| Compound | Case | Functional | Remark | Result |
|---|---|---|---|---|
| OSG (SiCOH) with two methyl groups per three Si atoms (modeled as Si₂₇C₁₈O₄₅H₅₄) | reaction Si-CH3 + NH3 → Si-NH2 + CH4 of one molecule with one Si-CH3 bond, one bond selected for low ETS, r = 1.83 Å, θ(Si–C–X) = 110°/110°/112°, nearest neighbors of attacked Si: 3 O and 1 C, of leaving C: 3 H and 1 Si | PBE0-D3(BJ) on r2SCAN+rVV10 geometries | the glass is a bond-switching model | theoretical zone-center band gap of the bare supercell before adding the molecule 7.97 eV; theoretical zone-centre energy gap of the cell before the neighbouring molecule reacts 7.01 eV; theoretical Eg (Γ point, TS) 5.89 eV; theoretical supercell band gap at Γ in the product state 6.83 eV |
| amorphous SiO2 with one OH group to six Si (modelled as Si36O75H6) | reaction Si-O + NH3 → Si-NH2 + H-O of one molecule with one Si-O bond, at one 1.64 Å bond picked for a low transition state, with the attacked Si bonded to 4 O, and the leaving O to 2 Si at an angle of 120° to the bond | PBE0-D3(BJ) on r2SCAN+rVV10 geometries | the glass is a bond-switching model | theoretical zone-center band gap of the bare supercell before adding the molecule 8.18 eV; theoretical zone-centre energy gap of the cell before the neighbouring molecule reacts 7.51 eV; theoretical Eg (Γ point, TS) 6.98 eV; theoretical supercell band gap at Γ in the product state 7.28 eV |
| amorphous-phase InGaZnO₄ | reaction Ga-O + H2 → Ga-H + H-O of one molecule with one Ga-O bond, at one 1.86 Å bond picked as typical, with the attacked Ga bonded to 4 O, and the leaving O to 2 Ga, 1 Zn and 1 In at angles of 83°, 98° and 116° to the bond | r2SCAN+rVV10 | a learned potential made the glass | theoretical zone-center band gap of the bare supercell before adding the molecule 1.32 eV; theoretical zone-centre energy gap of the cell before the neighbouring molecule reacts 1.41 eV |
| phosphosilicate glass (P/Si molar ratio 0.125, simulated as Si₃₂P₄O₇₄) | reaction P-O + H2O → P-OH + H-O of one molecule with one P-O bond, for one 1.57 Å bond taken as typical, with O (linking 1 P and 1 Si at 132°) displaced from the attacked P (4-fold coordinated by O) | PBE0-D3(BJ) on r2SCAN+rVV10 geometries | the glass is a bond-switching model | theoretical zone-center band gap of the bare supercell before adding the molecule 7.93 eV; theoretical zone-centre energy gap of the cell before the neighbouring molecule reacts 7.32 eV; theoretical supercell band gap at Γ in the product state 7.94 eV |
| hydrogenated amorphous silicon carbon nitride (SiCN:H) with 39 at.% H (model composition Si₃₆N₂₂C₂₈H₅₄) | reaction Si-N + H2S → Si-SH + H-N of one molecule with one Si-N bond, one 1.71 Å bond, chosen for its low-lying saddle point, between the attacked Si (bonded to 4 N) and the leaving N (bonded to 1 H and 2 Si, at 112° and 127° to the bond) | PBE0-D3(BJ) on r2SCAN+rVV10 geometries | the glass is a bond-switching model; the attacked bond doesn't fully break; a higher saddle may lie on the way; the product is barely a minimum | theoretical Eg (Γ point, TS) 5.18 eV |
| amorphous-phase Hf₂Si₂O₅N₂ | reaction Si-N + NH3 → Si-NH2 + H-N of one molecule with one Si-N bond, one site selected as typical, initial bond length 1.69 Å, attacked Si linked to 2 O and 2 N, leaving-group N to 3 Si at 120° and 151° to the bond being broken | PBE0-D3(BJ) on r2SCAN+rVV10 geometries | a learned potential made the glass; the attacked bond doesn't fully break | theoretical Eg (Γ point, TS) 4.39 eV; theoretical supercell band gap at Γ in the product state 4.92 eV |
| hydrogenated amorphous silicon nitride (SiN:H) with 20% H (modelled as Si44N62H26) | reaction Si-H + HF → Si-F + H2 of one molecule with one Si-H bond, at one 1.48 Å bond picked for a low transition state, with the attacked Si bonded to H at 1.48, N at 1.71, N at 1.76 and N at 1.79 Å, and the leaving H to 1 Si | PBE0-D3(BJ) on r2SCAN+rVV10 geometries | the glass is a bond-switching model | theoretical zone-center band gap of the bare supercell before adding the molecule 5.73 eV; theoretical zone-centre energy gap of the cell before the neighbouring molecule reacts 5.93 eV; theoretical supercell band gap at Γ in the product state 5.72 eV |
| amorphous Si4O5N2 | reaction Si-N + HF → Si-F + H-N of one molecule with one Si-N bond, at one 1.71 Å bond picked as typical, with the attacked Si bonded to 1 O and 3 N, and the leaving N to 3 Si at angles of 113° and 119° to the bond | PBE0-D3(BJ) on r2SCAN+rVV10 geometries | a learned potential made the glass | theoretical zone-center band gap of the bare supercell before adding the molecule 6.73 eV; theoretical zone-centre energy gap of the cell before the neighbouring molecule reacts 6.70 eV |
| amorphous MgSiO3 | reaction Si-O + H2O → Si-OH + H-O of one molecule with one Si-O bond, at one 1.55 Å bond picked for a low transition state, with the attacked Si bonded to 4 O, and the leaving O to 1 Si and 1 Mg at an angle of 151° to the bond | PBE0-D3(BJ) on r2SCAN+rVV10 geometries | a learned potential made the glass; the attacked bond doesn't fully break | theoretical Eg (Γ point, TS) 6.14 eV; theoretical supercell band gap at Γ in the product state 6.10 eV |
| amorphous-phase Si₂N₂O | reaction Si-O + HF → Si-F + H-O of one molecule with one Si-O bond, at one Si–O–Si linkage of 120°, 1.63 Å breaking bond selected for a low-energy saddle point, target Si bonded to 3 O and 1 N, leaving O to 2 Si | PBE0-D3(BJ) on r2SCAN+rVV10 geometries | a learned potential made the glass; the attacked bond doesn't fully break | theoretical Eg (Γ point, TS) 5.96 eV; theoretical supercell band gap at Γ in the product state 6.00 eV |
| amorphous Zr2Al2O7 | reaction Zr-O + HF → Zr-F + H-O of one molecule with one Zr-O bond, at one 2.12 Å bond picked for a low transition state, with the attacked Zr bonded to 6 O, and the leaving O to 2 Al and 1 Zr at angles of 108° and 130° to the bond | PBE0-D3(BJ) on r2SCAN+rVV10 geometries | a learned potential made the glass; the molecule falls apart with no barrier; the attacked bond doesn't fully break | theoretical supercell band gap at Γ in the product state 6.19 eV |
| amorphous-phase Al₂O₃ | reaction Al-O + CH3OH → Al-OCH3 + H-O of one molecule with one Al-O bond, at one representative 1.91 Å Al–O bond, attacked Al coordinated by 5 O, leaving O by 4 Al at 91°, 92° and 156° to that bond | PBE0-D3(BJ) on r2SCAN+rVV10 geometries | a learned potential made the glass; the attacked bond doesn't fully break | theoretical Eg (Γ point, TS) 6.16 eV; theoretical supercell band gap at Γ in the product state 5.94 eV |
| Si₄₀O₄₀N₁₈C₁₀H₁₄ model of amorphous SiOCN with 11 at.% hydrogen | reaction Si-C + H2 → Si-H + H-C of one molecule with one Si-C bond, at one 1.99 Å bond picked for a low transition state, with the attacked Si bonded to 2 O, 1 N and 1 C, and the leaving C to 4 Si at angles of 101°, 109° and 119° to the bond | PBE0-D3(BJ) on r2SCAN+rVV10 geometries | the glass is a bond-switching model | theoretical zone-center band gap of the bare supercell before adding the molecule 6.46 eV; theoretical zone-centre energy gap of the cell before the neighbouring molecule reacts 6.49 eV; theoretical Eg (Γ point, TS) 5.73 eV; theoretical supercell band gap at Γ in the product state 6.57 eV |
| Si₂₈B₂₄N₅₄C₈H₁₀ model of amorphous SiBCN with 8 at.% hydrogen | reaction Si-N + HF → Si-F + H-N of one molecule with one Si-N bond, single bond of length 1.86 Å chosen for a low saddle-point energy, nearest neighbours 3 N and 1 C for the attacked Si and 3 Si for the leaving N, angles to the bond at the latter 107° and 119° | PBE0-D3(BJ) on r2SCAN+rVV10 geometries | the glass is a bond-switching model; this glass's gap and easiest reactions may be those of defects; the attacked bond doesn't fully break | theoretical Eg (Γ point, TS) 4.34 eV; theoretical supercell band gap at Γ in the product state 4.35 eV |
| amorphous HfSiO4 | reaction Hf-O + NH3 → Hf-NH2 + H-O of one molecule with one Hf-O bond, at one 2.11 Å bond picked as typical, with the attacked Hf bonded to 6 O, and the leaving O to 1 Si and 2 Hf at angles of 92° and 135° to the bond | PBE0-D3(BJ) on r2SCAN+rVV10 geometries | a learned potential made the glass | theoretical zone-center band gap of the bare supercell before adding the molecule 6.57 eV; theoretical zone-centre energy gap of the cell before the neighbouring molecule reacts 6.55 eV |
| silicon-rich hydrogenated amorphous silicon nitride (SiN:H) with 13% H (modelled as Si52N56H16) | reaction Si-H + HF → Si-F + H2 of one molecule with one Si-H bond, at one 1.47 Å bond picked for a low transition state, with the attacked Si bonded to 1 H and 3 N, and the leaving H to 1 Si | PBE0-D3(BJ) on r2SCAN+rVV10 geometries | the glass is a bond-switching model; the highest of 2 saddles; the H passes by way of another atom | theoretical Eg (Γ point, TS) 4.12 eV |